Simulation summary

r2SCAN meta-GGA run on TiV15 (Pm-3m, cubic) finished: volume = 13.5 Å³/atom
PET-OMat-S (machine-learned potential) run on TiGe (Cmmm, orthorhombic) (remark: without LO-TO splitting) finished: highest zone-center phonon frequency = 297 cm-1
HSE06 hybrid DFT run on Ca2MgPt4Al3 (P-4m2, tetragonal) finished: calculated band gap = 0.00 eV
r2SCAN meta-GGA run on titanite-type CaGe2O5 (C2/c, monoclinic), at 16 GPa finished: onset of strong absorption (10 per μm) = 5.701 eV, reflectance at 589 nm = 9.595 %, refractive index at 589 nm = 1.897, extinction coefficient at 589 nm = 0.000, refractive index at 193 nm = 2.225, extinction coefficient at 193 nm = 0.271
GFN1-xTB (tight binding) run on ScTi3N4 (P63/mmc, hexagonal) finished: elastic constant C44 = 70.46 GPa, Poisson's ratio (Hill average) = 0.301, longitudinal speed of sound in a polycrystal = 7.099 km/s, transverse speed of sound in a polycrystal = 3.790 km/s, elastic Debye temperature = 591.4 K
WC run on Li2AgIn (F-43m, cubic) finished: density of states within about 0.2 eV of the Fermi level = 0.320 states/eV per atom, mean Fermi velocity = 10.38 10⁵ m/s
GGA-PBEsol run on LiSmSe2 (R-3m, rhombohedral) finished: density = 5.658 g/cm³, mean distance to the nearest neighbour = 2.837 Å, lattice constant a = 4.122 Å, lattice constant c = 18.86 Å, mean distance from the Li site to its 6 nearest neighbours = 2.822 Å
GGA-PBEsol run on FeS (P-6m2, hexagonal) (remark: not the ground state) finished: elastic constant C12 = 85.10 GPa, elastic constant C13 = 55.69 GPa, elastic constant C33 = 184.2 GPa, elastic constant C44 = 48.53 GPa, largest spin moment on one atom = 2.160 μB, Poisson's ratio (Hill average) = 0.286; vs experimental value: FeS (hexagonal): ordered moment 4 μB (for Fe, neutron diffraction)